First-principles data

| Compound | Symmetry | Case | Method | Remark | Result | measured |
|---|---|---|---|---|---|---|
| stannite Cu2ZnGeS4 | I-42m, No. 121 | selenium substituting for copper, 1 of 8 replaced | DFT (r2SCAN) | - | length of lattice vector a 5.302 Å; c-axis lattice parameter 10.83 Å; average nearest-neighbor distance at the 4-coordinate dopant site 2.641 Å; lattice volume change on a per-atom basis 2.674 % | - |
| NiF3 | R-3, No. 148 | (11-20) surface, t_film = 4.8 Å | vdW-DF | doubtful: it includes the strain energy of another functional's geometry | surface energy σ 0.76 J/m² | - |
| orthorhombic CdP2 | - | nickel substituting for cadmium, 1 of 8 replaced | DFT (PBEsol) | - | calculated max. energy gap near EF 0.773 eV; calculated HOMO-LUMO gap 0.142 eV | undoped CdP2 (phase not stated): band gap = 1.93 eV (approximate) |
| Ti2MoCu | P4/mmm, No. 123 | - | DFT (PBEsol) | - | elastic constant C13 105.5 GPa; elastic constant C33 230.2 GPa; elastic constant C44 36.59 GPa; polycrystalline Poisson's ratio ν (Hill average) 0.365; polycrystalline longitudinal sound velocity 5.520 km/s; shear sound speed (polycrystalline) 2.544 km/s | - |